SrCu2O2 (I41/amd) | B3LYP | theoretical least direct gap 3.74 eV | density 5.30 g/cm³ | energy above competing phases -37 meV/atom [experimental value: band gap = 3.3 eV (tetragonal, direct), density = 5.54 g/cm³ (single crystal, X-ray density, X-ray diffraction)]
Ba12Zn12PdZrS28 (I4/m) | HSEsol | net magnetic moment 0.0 μB per atom
Hg2InGa2AlS8 (C2/m) | HSE06+D3 | theoretical least direct gap 2.08 eV | theoretical band gap with spin-orbit coupling 1.92 eV | density 5.56 g/cm³ | energy above competing phases 49 meV/atom
LiBiO2(OH)2 (Pm) | r2SCAN+rVV10 | volume 10 Å³ per atom